{"formula": "Au4Ag2Cd3", "sg": "C2/m", "xc": "r2SCAN+D3(BJ)", "theoretical band gap E_g [eV]": 0.00}
{"formula": "Ti6C", "sg": "P-31m", "xc": "HSE06", "near-Fermi-level density of states (DOS, window half-width ≈ 0.2 eV) [states/eV per atom]": 0.306}
{"formula": "GaIn₆N₇", "sg": "#146", "xc": "HSE06", "theoretical minimum direct band gap [eV]": 0.780}
{"formula": "NbSnAs", "sg": "P4/nmm", "xc": "vdW-DF-C09", "E_f [eV atom⁻¹]": -0.12}
{"formula": "Pb₂Sc₆SnZn₆", "sg": "#12", "xc": "SevenNet-l3i5 (machine-learned potential)", "B_0 [GPa]": 76}
{"formula": "As₄B₅Sb", "sg": "#160", "xc": "SevenNet-l3i5 (machine-learned potential)", "E_f [eV atom⁻¹]": 0.08}
{"formula": "Li3PdGa2Al3", "sg": "P-62m", "xc": "PBEsol", "average volume per atom [Å^3/atom]": 15.2}
{"formula": "Al₂PdPtSc₄", "sg": "#25", "xc": "PET-OMat-S (machine-learned potential)", "B_0 [GPa]": 86}
{"formula": "PtRhRu₆", "sg": "#187", "case": "keeping the RhCo₆Pt lattice", "xc": "rVV10", "near-Fermi-level density of states (DOS, window half-width ≈ 0.2 eV) [states/eV per atom]": 0.788}
{"formula": "Rb2GeBr3Cl2I", "sg": "P1", "case": "Cm order with 40% unlike pairs", "xc": "PBEsol", "average volume per atom [Å^3/atom]": 31.7}
{"formula": "LaMoN2", "sg": "R-3m", "xc": "PBEsol", "theoretical density [g/cm³]": 8.653, "mean NN distance [Å]": 2.254, "a-axis lattice constant [Å]": 3.223, "c-axis lattice parameter [Å]": 16.82, "average La-site bond length (12 nearest neighbors) [Å]": 2.870}
{"formula": "La2MnZnAs2S2", "sg": "P-4m2", "xc": "PBEsol", "theoretical density [g/cm³]": 5.783, "mean NN distance [Å]": 2.657, "a-axis lattice constant [Å]": 4.433, "c-axis lattice parameter [Å]": 8.943, "average S-site bond length (4 nearest neighbors) [Å]": 2.740}
{"formula": "CClLaN₂", "sg": "#11", "case": "-2.4% (001) biaxial strain", "xc": "PBEsol", "energy relative to the unstrained structure [meV atom⁻¹]": 12.28, "average in-plane stress (tensile positive) [GPa]": -5.296}
{"formula": "Fe₂Ir₅", "sg": "#71", "xc": "PBEsol", "remark": "not the ground state", "near-Fermi-level density of states (DOS, window half-width ≈ 0.2 eV) [states/eV per atom]": 1.040, "spin polarization near the Fermi level [%]": -7.55, "largest single-site spin moment (m_max) [μ_B]": 2.133}
{"formula": "BaCuZn₂", "sg": "#63", "case": "uniaxial strain ε = +1.5% along [100]", "xc": "PET-OMat-S (machine-learned potential)", "energy relative to the unstrained structure [meV atom⁻¹]": 0.723, "uniaxial stress (tension positive) [GPa]": 0.669}
{"formula": "TiWS2Se2", "sg": "P-3m1", "xc": "rVV10", "average volume per atom [Å^3/atom]": 20.2}
{"formula": "Ir₂V₃", "sg": "#123", "xc": "PET-OMAD-S (machine-learned potential)", "average volume per atom [Å^3/atom]": 13.3}
{"formula": "CrCu3", "sg": "I4/mmm", "xc": "HSE06", "near-Fermi-level density of states (DOS, window half-width ≈ 0.4 eV) [states/eV per atom]": 0.219, "highest zone-center phonon frequency of the computed cell [1/cm]": 246.5, "largest single-site spin moment (m_max) [μ_B]": 3.867}
{"formula": "AlFe₂InRh₂Ti₂", "sg": "#115", "xc": "HSE03", "average volume per atom [Å^3/atom]": 13.7}
{"formula": "α-B", "sg": "R-3m", "case": "+1.6% uniaxial strain along [11-20], other dimensions held", "xc": "PBEsol", "harmonic mean of the directional hole effective masses [m_e]": 0.287, "energy relative to the unstrained structure [meV atom⁻¹]": 1.973, "uniaxial stress (tension positive) [GPa]": 6.981, "measured": "unstrained B (β-rhombohedral, R-3m): hole mass 1.8 m_e"}
{"formula": "Ru₂TaTi", "sg": "#123", "xc": "PBEsol+DMFT", "largest long-lived d-shell local moment in the paramagnetic state [μ_B]": 0.135, "largest instantaneous d-shell moment m_inst [μ_B]": 1.567, "quasiparticle mass enhancement": 1.148}
{"formula": "InS₂Sb", "sg": "#160", "case": "+0.75% (0001) biaxial strain", "xc": "LDA", "remark": "doubtful", "conduction-band effective mass [m_e]": 0.26}
{"formula": "AsLi₂S₄Tl", "sg": "#121", "case": "+1.5% (100) biaxial strain", "xc": "DD-r2SCANH", "absorption edge at α = 10 μm⁻¹ [eV]": 4.237, "reflectivity R(λ = 589 nm) [%]": 16.38, "refractive index n (λ = 589 nm)": 2.360, "absorption index k at 589 nm": 0.000, "refractive index n (λ = 193 nm)": 2.482, "absorption index k at 193 nm": 1.428}
{"formula": "Al₃Cr₄", "sg": "#139", "case": "+0.8% (001) biaxial strain", "xc": "r²SCAN", "remark": "doubtful", "total magnetic moment per atom [μB per atom]": 0.15}
{"formula": "PbTe₂Zn", "sg": "#160", "case": "+2% (0001) biaxial strain", "xc": "LDA", "energy relative to the unstrained structure [meV atom⁻¹]": 3.711, "average in-plane stress (tensile positive) [GPa]": 0.770}
{"formula": "CuMo₂Ti₃", "sg": "#164", "case": "keeping the Ti₃Ni₂Cu lattice", "xc": "PBEsol", "near-Fermi-level density of states (DOS, window half-width ≈ 0.2 eV) [states/eV per atom]": 0.823}
{"formula": "Cl₄S₂Sb₄SeTe", "sg": "#8", "xc": "rev-vdW-DF2", "remark": "doubtful: it relaxed to a cell whose proportions differ from the given one's by over 8%", "E_f [eV atom⁻¹]": -0.59}
{"formula": "Co₃CrS₄", "sg": "#215", "xc": "PBEsol", "remark": "doubtful: the average over energy may be far from the value at the Fermi level itself, and can even change the other way", "near-Fermi-level density of states (DOS, window half-width ≈ 0.2 eV) [states/eV per atom]": 0.864}
{"formula": "Pb4CdTe5", "sg": "I4/mmm", "case": "+2% biaxial strain in the (001) plane, other dimensions held", "xc": "GFN1-xTB (tight binding)", "energy relative to the unstrained structure [meV atom⁻¹]": 17.86, "average in-plane stress (tensile positive) [GPa]": 4.444}
{"formula": "Al₄In₂P₃Sb₃", "sg": "#156", "case": "-2% (0001) biaxial strain", "xc": "PET-MAD-S 1.6 (machine-learned potential)", "average volume per atom [Å^3/atom]": 25.7}
{"formula": "CaCoS2O8", "sg": "C2/m", "case": "-1% uniaxial strain along [100]", "xc": "r²SCAN", "average volume per atom [Å^3/atom]": 12.2}
{"formula": "F (elemental fluorine)", "sg": "#87", "case": "at 2 GPa", "xc": "r2SCAN+D3(BJ)", "a-axis lattice constant [Å]": 8.515, "c-axis lattice parameter [Å]": 2.789, "theoretical density [g/cm³]": 2.496, "mean NN distance [Å]": 1.416, "shortest F nearest-neighbour distance [Å]": 1.416, "longest F bond length in the first coordination shell [Å]": 1.416, "measured": "F2 (solid) at ambient pressure: density 1.9 g/cm³"}